Calculated properties

With HSE06 ΔSCF on r2SCAN+rVV10 geometries, we obtain for a surface Hf atom (bonded to 4 O, 2 F and H; 1.1 Å below the adsorbate-free surface's top heavy atom) beside intact adsorbed SiH4 on monoclinic HfO2 with a fluorinated (001) face carrying bridging fluorine at an areal density of 7.6 nm⁻² (surface coverage 0.95 nm⁻²) (remark: its lab check passed, but had no case like this; one of several forms of this termination; the surface is metastable, as it has a lower form; less sure for a transition metal in a compound) a core-level Hf 4f7/2 binding-energy shift (relative to the substrate's own line) of 0.14 eV.

Calculations on the aqueous oxidation of the Si-Si bond of SiH2(NH2)-SiH3 (a cluster model of silicon-rich nitride) by H2O2 (explicit solvation by 3 extra waters, 1 molar etchant, oxidation in more than one elementary step) with ωB97M-V/SMD//B3LYP-D4 (remark: this method missed its lab check; the change with temperature is unreliable; probably overstates the barrier, as another protonated group would leave first; probably too high, as this functional overestimates saddles with a long O-O bond) yield a Gibbs energy barrier at 80 °C (largest rise from the reactants or any minimum reached first) of 71.6 kJ/mol and a log10 of the Eyring rate per bond in s⁻¹ (80 °C, 1 mol/L of etchant) of 2.3.

Calculations on a pair made of substitutional N on the O site and substitutional C on the O site in monoclinic ZrO2 (charge 0, spin 1/2, on the O site with 4 Zr at a mean 2.21 Å and the O site with 3 Zr at a mean 2.09 Å, about C1 symmetry, nucleus: Zr with 5 O at 2.05 to 2.20 Å, 1 N at 2.11 Å and 1 C at 2.17 Å, 2.11 Å from the atom with the most spin) with hybrid DFT (HSE06) (remark: this charge is never the stable one; the isotropic part is numerically unsure by about 3 MHz; the isotropic part lacks core polarization) yield a principal ⁹¹Zr hyperfine value (smallest in size) of 7.63 MHz, a principal ⁹¹Zr hyperfine value (middle in size) of 8.99 MHz and a principal ⁹¹Zr hyperfine value (largest in size) of 10.5 MHz.

With HSE06 on r2SCAN geometries, we obtain for an O atom (bonded to 3 In at 2.08 to 2.10 Å) (the lower in coupling of 2 such) in amorphous indium zinc oxide with an atomic In:Zn ratio of 5:1 (pristine, quenched model 3) (remark: such values missed their lab check; a learned potential made the glass; the sign means little, as η is near 1) a quadrupole coupling C_Q of ¹⁷O of 5.47 MHz.

Calculations on the aqueous-phase oxidation by the ClO⁻ anion of the Si-Si bond in SiH(OH)-Si on a silicon (100) surface modeled by an edge of a ten-atom silicon cage with H termination (3 extra explicit H2O, [etchant] = 1 M, multistep oxidation, not the lowest path found) with PBE0-D3(BJ)/SMD//B3LYP-D4 (remark: this method missed its lab check; only the oxidant's O transfer was searched, and its Cl transfer may be much faster) yield a Gibbs energy barrier at 25 °C (largest rise from the reactants or any minimum reached first) of 46.3 kJ/mol.

With hybrid DFT (HSE06), we obtain for Ge_Hf defect near the interface between amorphous HfO2 and the amorphous SiO2 beneath it (0.1 Å from interface 2 in a-HfO2, coordinated by 7 O) (remark: one site in one model; this method missed its lab check) an isotropic Ge-73 hyperfine coupling of the atom with the most spin (charge state -1) of -946.6 MHz.

Calculations on the gas-phase reaction MoCp2 + Si(NH2)(OSiH3)3 → MoH(NHSi(OSiH3)3)Cp2 (second reactant: a molecular model of an amino group on oxide; surface modeled: silicon oxynitride) with ωB97X-D3(BJ) yield an activation entropy at 298 K and 1 bar (from separated reactants, triplet path) of -200.7 J/(mol K) and a zero-point contribution to the activation enthalpy (from separated reactants, triplet path) of -3.9 kJ/mol.

Calculations on the transition state of the gas-phase oxidative addition Ir(EtCp)(CO) + NH3 → IrH(EtCp)(NH2)(CO) (singlet path) with ωB97X-D3(BJ) yield a magnitude of the imaginary frequency of 1295 cm-1 and a total Hirshfeld charge on the first reactant's atoms of 0.03 e.